Task: estimate the hybrid DFT (HSE06) result for VPd2Au (Fmmm).
Answer: DOS within ~0.4 eV of EF 0.255 states/eV per atom, maximum phonon frequency at Γ (simulation cell) 204.2 cm⁻¹ and maximum spin magnetic moment on a single atom 2.215 μB

Task: estimate the WC result for Pd2CuIn (I4/mmm).
Answer: DOS within ~0.4 eV of EF 0.275 states/eV per atom

Task: estimate the DFT (r2SCAN) result for Rh2Ni4AlGe5 (I4/mmm).
Answer: DOS within ~0.4 eV of EF 0.522 states/eV per atom

Task: estimate the r2SCAN+SOC result for YZrSb (P4/nmm).
Answer: DOS within ~0.4 eV of EF 0.767 states/eV per atom

Q: What does DFT (LDA) give for CaAg3Au2 (Imm2)?
A: The DOS within ~0.4 eV of EF is 0.377 states/eV per atom.

Q: What does DFT (r2SCAN) give for Ni4MgIn5Sn2 (P-42m)?
A: The DOS within ~0.4 eV of EF is 0.424 states/eV per atom, the maximum phonon frequency at Γ (simulation cell) is 232.8 cm⁻¹ and the ΔE_mix vs. P-43m Ni4Mg3In5 and P-43m Ni4In5Sn3 is -4.471 meV/atom.

Task: estimate the DFT (r2SCAN) result for MgCuZnCdSe4 (I-4).
Answer: DOS within ~0.4 eV of EF 0.607 states/eV per atom, maximum phonon frequency at Γ (simulation cell) 278.6 cm⁻¹ and ΔE_mix vs. I-42m MgCuZn2Se4 and I-42m MgCuCd2Se4 0.204 meV/atom

Q: What does DFT (PBEsol) give for Ti6Nb2VZn3 (Cmmm)?
A: The DOS within ~0.4 eV of EF is 1.258 states/eV per atom, the maximum phonon frequency at Γ (simulation cell) is 257.6 cm⁻¹ and the ΔE_mix vs. P4/mmm Ti2VZn and P4/mmm Ti2NbZn is 8.590 meV/atom.

Q: What does hybrid DFT (HSE06) give for Mg3Pd6Ag2Au (C2/m) (-0.8% biaxial strain in the (001) plane)?
A: The DOS within ~0.4 eV of EF is 0.212 states/eV per atom, the strain energy per atom is 1.544 meV/atom and the direction-averaged in-plane stress σip (positive for tension) is -1.947 GPa.

Task: estimate the SOGGA result for Ca2MnN2 (C2/m) (remark: not the ground state).
Answer: DOS within ~0.4 eV of EF 0.509 states/eV per atom, spin polarisation of the electronic states near the Fermi level 33.28 % and maximum spin magnetic moment on a single atom 0.845 μB

Q: What does hybrid DFT (HSE06) give for LaYInAl (Imm2)?
A: The DOS within ~0.4 eV of EF is 0.373 states/eV per atom.

Q: What does DFT (PBEsol) give for FeAlO4 (P21/c) (remark: not the ground state)?
A: The DOS within ~0.4 eV of EF is 0.324 states/eV per atom, the spin polarisation of the electronic states near the Fermi level is -14.27 %, the Voigt–Reuss–Hill shear modulus is 115.8 GPa, the Young's modulus E in the Hill approximation is 296.3 GPa, the maximum spin magnetic moment on a single atom is 2.011 μB and the Hill-averaged Poisson ratio is 0.279.